Calculated properties

- Ni4Fe (I4/m): BEEF-vdW density of states N(E) averaged over approximately EF ± 0.2 eV 1.261 states/eV per atom, spin polarisation in the vicinity of the Fermi level -74.06 %, largest atomic spin magnetic moment 2.727 μ_B
- LaAsO3 (R3m): r2SCAN me* 1.03 m₀
- Cu2Co4Ba2As5 (I4/mmm): PBE mean atomic volume 18.6 Å³/atom
- CaAt2 (P-3m1), +3% biaxial strain in the (0001) plane, other dimensions held: MS1 me* 0.24 m₀